Calculated properties

orthorhombic trinickel silicide [Pmmn] | r2SCAN meta-GGA | bare conduction-electron plasma energy E_p 4.67 eV | minimum unscreened plasma energy over polarizations 4.19 eV | lowest plasmon energy ħω_pl 19.91 eV | plasmonic figure of merit −ε′/ε″ at 633 nm 0.35 | solar absorptivity of the opaque material 37 % | luminous transmittance of a 10 nm thick film 27 %